Computed values

compound, space group, system, functional, remark, result
α-cristobalite SiO2(101) slab bearing 4.9 single silanols (≡Si-OH) per square nanometer of surface, -, "band of the Si-O stretch of OH bonded to Si (mixed with the bend of OH bonded to Si; motion of the slab's own bonds; 5 modes per cell) at the reacting site before the step O-SiMe3* + SiCl4 → O-SiCl3* + SiMe3Cl (earlier: SiMe3(NMe2) binds at O-H and loses NMe2 as HNMe2), computational cell 1.6 nm² in area", HSE06-D3(BJ), such values missed their lab check in r2SCAN+rVV10, intensity-weighted band center in the harmonic approximation 924 1/cm
orthorhombic HfO2, Pca21, "Ti-on-Hf substitution next to a Si-on-Hf substitution (Ti_Hf–Si_Hf), charge -3, spin 3/2, about C1 symmetry, nucleus: O with 1 Si at 1.68 Å and 2 Hf at 2.17 to 2.22 Å, 3.65 Å from the atom with the most spin", r²SCAN on HSE06 geometries, a state with opposed spins is lower; the ground state is unsure; the electron may be partly the host's own; in a test radical the isotropic part was over 25% off the all-electron value, isotropic part of the ¹⁷O hyperfine tensor -23.6 MHz; anisotropic ¹⁷O hyperfine coupling constant b (A∥ = a + 2b) -3.37 MHz
clean Ir(111) surface, -, "O atom (bonded to C; O-C 1.14 Å; one of 2 alike) of intact adsorbed dicobalt hexacarbonyl tert-butylacetylene, coverage 0.63 × 10¹⁴ cm⁻²", RPBE ΔSCF on r²SCAN+rVV10 geometries, "its lab check passed, but had no case like this; partly dissociated, with a bond stretched by over 18%; at best metastable, as a reacted form is lower; a charge-transfer final state, so the main line may lie higher", "EB(O 1s) (EF = 0, calibrated to one experimental line) 532.26 eV"
amorphous Ga-Zn oxide (Ga:Zn = 5:1), -, "O atom (bonded to 2 Ga and 1 Zn; 3.28 Å from the defect) at interstitial H (charge +1; as a hydroxyl; nearest metals Ga at 2.4 Å, Zn at 2.5 Å, Zn at 2.5 Å, Ga at 2.6 Å and Ga at 2.8 Å)", DFT-r2SCAN, "not checked against measurements; a learned potential made the glass; without the cell's charged background, about 0.2 eV higher per unit of positive charge; with the core hole its sign may differ", initial-state contribution to the O 1s binding energy shift from the average over O atoms in the defect-free film -0.29 eV; initial-state chemical shift of the O 1s XPS binding energy from the same atom's defect-free value 0.17 eV